Computed values

## CoNi [P4/nmm, no. 129]
r2SCAN meta-GGA results
EFG V_zz (Co): 1.24 ×10²¹ V/m²
Co-site field-gradient asymmetry parameter: 0.00
Co quadrupolar coupling magnitude: 12.6 MHz
highest ν_NQR(Co): 2.70 MHz
EFG V_zz (Ni): -0.72 ×10²¹ V/m²
Ni-site field-gradient asymmetry parameter: 0.00

## Hf2Rh3Zn2 [C2/m, no. 12]
r2SCAN meta-GGA results
EFG V_zz (Hf): 17.6 ×10²¹ V/m²
Hf-site field-gradient asymmetry parameter: 0.14
Hf quadrupolar coupling magnitude: 1435 MHz
highest ν_NQR(Hf): 307 MHz
EFG V_zz (Zn): -5.66 ×10²¹ V/m²
Zn-site field-gradient asymmetry parameter: 0.59

## RbYGeSe3 [P21/m, no. 11]
r2SCAN+rVV10 results
EFG V_zz (Ge): -8.15 ×10²¹ V/m²
Ge-site field-gradient asymmetry parameter: 0.32
Ge quadrupolar coupling magnitude: 38.6 MHz
highest ν_NQR(Ge): 6.38 MHz

## CsBaNbO4 [P21/m, no. 11]
r2SCAN+rVV10 results
EFG V_zz (Cs): -3.45 ×10²¹ V/m²
Cs-site field-gradient asymmetry parameter: 0.57
Cs quadrupolar coupling magnitude: 0.286 MHz
highest ν_NQR(Cs): 0.059 MHz
EFG V_zz (Ba): 6.66 ×10²¹ V/m²
Ba-site field-gradient asymmetry parameter: 0.44